Simulation summary

Within DD-r²SCAN, a Si–Ca defect pair (Si_Ga–Ca_Ga) in alpha-gallium(III) nitride (lowest-energy structure taken separately for each charge) (remark: not checked against measurements) is found to have a minimum eigenvalue of the elastic dipole tensor P(q = +1), electron chemical potential at the VBM (positive for a defect that expands the host) of 2.4 eV, an elastic dipole P_mid (intermediate eigenvalue, positive for outward expansion of the crystal), charge +1, E_F = VBM of 8.2 eV and a highest principal component of the elastic dipole tensor, P_max (charge state +1, Fermi level at the valence band maximum, positive for expansion of the host) of 12.6 eV. A Sc–S defect pair (Sc_Al–S_N) in w-aluminium nitride (lowest-energy structure taken separately for each charge) was studied in HSE06 (remark: not checked against measurements), where its P_min (q = 0), lowest principal value of the elastic dipole tensor P_ij (P > 0 for expansion) equals 22.2 eV, its middle principal value of the elastic dipole tensor P_ij at q = 0 (positive = expands the crystal) equals 27.2 eV and its maximum eigenvalue of the elastic dipole tensor P_ij for q = 0 (positive = expansive) equals 30.1 eV. Within DD-r²SCAN, a Sc–As defect pair (Sc_Si–As_Si) in 4H-carborundum (space group P6_3mc) (lowest-energy structure taken separately for each charge) (remark: not checked against measurements) is found to have a minimum eigenvalue of the elastic dipole tensor P(q = +1), electron chemical potential at the VBM (positive for a defect that expands the host) of 9.0 eV, an elastic dipole P_mid (intermediate eigenvalue, positive for outward expansion of the crystal), charge +1, E_F = VBM of 19.5 eV and a highest principal component of the elastic dipole tensor, P_max (charge state +1, Fermi level at the valence band maximum, positive for expansion of the host) of 19.9 eV. Al on Hf's site next to Sn on Hf's site in monoclinic HfO2 (space group P21/c) (in its lowest form at each charge) was studied in HSE06 (remark: not checked against measurements), where its minimum eigenvalue of the elastic dipole tensor P(q = -3), electron chemical potential at the VBM (positive for a defect that expands the host) equals 2.0 eV, its elastic dipole P_mid (intermediate eigenvalue, positive for outward expansion of the crystal), charge -3, E_F = VBM equals 10.2 eV and its highest principal component of the elastic dipole tensor, P_max (charge state -3, Fermi level at the valence band maximum, positive for expansion of the host) equals 27.7 eV. A F–C defect pair (F_O–C_O) in α-aluminium oxide (space group R-3c) (lowest-energy structure taken separately for each charge) was studied in r2SCAN (remark: the spin is unsure; the supercell may bias an open shell's anisotropy; not checked against measurements), where its minimum eigenvalue of the elastic dipole tensor P(q = +1), electron chemical potential at the VBM (positive for a defect that expands the host) equals 4.7 eV, its elastic dipole P_mid (intermediate eigenvalue, positive for outward expansion of the crystal), charge +1, E_F = VBM equals 6.5 eV and its highest principal component of the elastic dipole tensor, P_max (charge state +1, Fermi level at the valence band maximum, positive for expansion of the host) equals 21.5 eV.